{"compound": "Al4GeAs3", "space_group": "No. 215", "method": "r²SCAN", "volume [Å³/atom]": 23.2}
{"compound": "NaLi7Mg4Cd4Bi8", "space_group": "No. 119", "method": "HSE", "remark": "without spin-orbit coupling", "theoretical band gap [eV]": 0.30}